* substitutional C on an O site with added H near the amorphous SiO2/amorphous InGaZnO4 interface, 2.2 Å from interface 2 on the amorphous InGaZnO4 side: DFT (r2SCAN) (remark: one site in one model; includes a wider rearrangement of the stack; an unsure charge correction; the passivant doesn't stay bonded at the defect; not checked against measurements) E_bind (> 0 if bound) relative to interstitial H 6.0 Å into amorphous InGaZnO4, E_F at VBM (a-InGaZnO4) -0.46 eV, binding energy relative to interstitial H 6.0 Å into amorphous InGaZnO4, bound positive, midgap Fermi level of amorphous InGaZnO4 -0.46 eV, binding energy of H relative to interstitial H at 6.0 Å into the amorphous InGaZnO4, positive for bound, E_F at the a-InGaZnO4 CBM -0.46 eV